DFT results

DFT (PBEsol) gives Ta migration by the interstitial mechanism in 3C-SiC in F-43m (path: the lowest for long-range travel, charge +4) (remark: not checked against measurements) a ΔP<sub>min</sub>, lowest principal value of the transition-state elastic dipole tensor less the orientational average of the ground-state one (P > 0 for expansion) of -4.1 eV, a ΔP<sub>2</sub> (ΔP<sub>1</sub> ≤ ΔP<sub>2</sub> ≤ ΔP<sub>3</sub>), principal values of the saddle-point elastic dipole minus the orientation-averaged ground-state dipole, positive = expansive of 3.1 eV and a max. principal value of the migration dipole tensor, transition state minus orientational average of the ground state (> 0 for expansion) of 7.0 eV.